First-principles data

W5Ag (Cmmm)
functional: r2SCAN
energy of formation: 0.49 eV/atom

1T-SiTe2, +1.2% equibiaxial strain in (0001)
functional: r2SCAN
density of states within about 0.2 eV of the Fermi level: 0.420 states/eV per atom
mean Fermi velocity: 4.579 10⁵ m/s

trigonal Ir4S3OCl4 (P3m1)
functional: PBEsol
calculated band gap: 1.00 eV

monoclinic Ca2S5O (C2)
functional: r2SCAN
hole mass (harmonic mean over directions): 0.738 m_e
highest zone-centre vibration of the computed cell: 662.7 cm⁻¹

tetragonal Ni-Pt-Al compound NiPtAl2 (P4/mmm), ε_[001] = +0.8%, uniaxial
functional: rVV10
density of states within about 0.2 eV of the Fermi level: 0.448 states/eV per atom
mean Fermi velocity: 6.252 10⁵ m/s
energy relative to the unstrained cell: 0.258 meV/atom
uniaxial stress, positive in tension: 0.577 GPa

cubic Ti4Pt4Si3Ge (P-43m)
functional: LDA
energy of formation: -0.96 eV/atom

BaLaNi2Ru2Ge4 (C222)
functional: PBEsol
remark: without LO-TO splitting
top optical phonon: 284 cm-1

Bi2SiO5 (Cmc21), -1.5% biaxial strain in the (100) plane
functional: r2SCAN
calculated band gap: 3.50 eV

tetragonal Rh-Cu-Ga compound RhCu2Ga (P4/mmm), ε_[110] = +1%, uniaxial
functional: SevenNet-0 (machine-learned potential)
volume: 13.0 Å³/atom

HfMnAuRh (F-43m)
functional: PBEsol+SOC
calculated band gap: 0.00 eV

Ti4NiPd (P4/mmm)
functional: PBEsol
volume: 14.8 Å³/atom

orthorhombic Mo-Al compound MoAl5 (Amm2)
functional: PET-OMAD-S (machine-learned potential)
bulk modulus: 110 GPa

monoclinic Sc3SeS (P2/m)
functional: SevenNet-0 (machine-learned potential)
volume: 20.8 Å³/atom

trigonal Sr-Mg-Cu-Cd compound SrMgCu2Cd2 (P-3m1)
functional: PET-OMAD-S (machine-learned potential)
lowest optical phonon at the zone centre (negative if imaginary): 61.10 cm⁻¹

hexagonal Sc2SbTe (P-6m2)
functional: AM05+SOC
remark: doubtful: it includes the strain energy of another functional's geometry
energy of formation: -1.08 eV/atom

rhombohedral rubidium gold silicide (RbAu3Si) (R3m), +1.5% equibiaxial strain in (11-20)
functional: N12
energy relative to the unstrained cell: 2.657 meV/atom
mean in-plane stress, positive in tension: 1.262 GPa

tetragonal vanadium germanide (VGe2) (I4/mmm)
functional: PBEsol
bulk modulus: 147 GPa

monoclinic rubidium lead hydride (RbPbH2) (C2)
functional: MACE-MPA-0 (machine-learned potential)
volume: 29.6 Å³/atom

rhombohedral cesium iridium sulfide (CsIrS2) (R-3m)
functional: SOGGA
elastic constant C13: 45.29 GPa
elastic constant C33: 101.0 GPa
elastic constant C44: 42.40 GPa
Poisson's ratio (Hill average): 0.258
longitudinal speed of sound in a polycrystal: 4.343 km/s
transverse speed of sound in a polycrystal: 2.480 km/s

trigonal CaAl2Ge2O8 (P-3)
functional: PBEsol+D3
volume: 13.6 Å³/atom

hexagonal diamond Si (P6_3/mmc), +3% equibiaxial strain in (10-10)
functional: r2SCAN
lattice constant c: 6.525 Å
density: 2.212 g/cm³
mean distance to the nearest neighbour: 2.361 Å
shortest distance from Si to its first shell of neighbours: 2.361 Å
longest distance from Si to its first shell of neighbours: 2.428 Å
strain normal to the (10-10) plane: -1.199 %
experimental value: unstrained Si (diamond type, Fd-3m): density = 2.33 g/cm³; unstrained Si (δ, hP4, P63/mmc): a = 3.8, c = 6.28 Å (metastable, decompressed from β-Si)

monoclinic yttrium cobalt germanide (Y2CoGe3) (Cm)
functional: PBEsol
bulk modulus: 95 GPa

hexagonal potassium thallium germanide (KTlGe) (P-6m2)
functional: r2SCAN+rVV10
volume: 32.7 Å³/atom

monoclinic MgCu2SnTe3Se (Cm)
functional: LDA
remark: doubtful: it includes the strain energy of another functional's geometry
energy of formation: -0.30 eV/atom

CuAu-type NbIr, ε_[100] = -1.5%, uniaxial
functional: PBEsol
density of states within about 0.2 eV of the Fermi level: 0.828 states/eV per atom
mean Fermi velocity: 6.195 10⁵ m/s
energy relative to the unstrained cell: 4.794 meV/atom
uniaxial stress, positive in tension: -6.031 GPa

LiTiRhPb (F-43m)
functional: PET-OMAD-S+D3(BJ) (machine-learned potential)
shear modulus (Hill average): 46.45 GPa
Young's modulus (Hill average): 125.6 GPa
elastic constant C11: 177.1 GPa
elastic constant C12: 123.4 GPa
elastic constant C44: 67.09 GPa
Poisson's ratio (Hill average): 0.352

monoclinic CuHg2AlSeS3 (Cm)
functional: PET-OMAD-S (machine-learned potential)
shear modulus (Hill average): 20.95 GPa
Young's modulus (Hill average): 56.89 GPa
highest zone-centre vibration of the computed cell: 402.5 cm⁻¹
energy of mixing from CuHg2AlS4 and CuHg2AlSe4 in the I-42m structure: 2.536 meV/atom
Poisson's ratio (Hill average): 0.358
longitudinal speed of sound in a polycrystal: 3.892 km/s

cubic gold indium germanide (AuInGe) (F-43m)
functional: r2SCAN
density of states within about 0.2 eV of the Fermi level: 0.323 states/eV per atom
mean Fermi velocity: 9.722 10⁵ m/s

monoclinic Pb2Mn2S3Te (Pm)
functional: PBEsol
remark: not the ground state; without LO-TO splitting
top optical phonon: 322 cm-1

cubic Sc-Ag-Cu-Cd compound ScAgCuCd (F-43m)
functional: PBEsol
elastic constant C44: 60.23 GPa
Poisson's ratio (Hill average): 0.355

La7YSe12 (C2)
functional: PET-OMAD-S (machine-learned potential)
energy of formation: -1.82 eV/atom

tetragonal magnesium silver indium selenide (Mg2AgInSe4) (I-42m)
functional: optB86b-vdW
remark: doubtful: it includes the strain energy of another functional's geometry
energy of formation: -0.81 eV/atom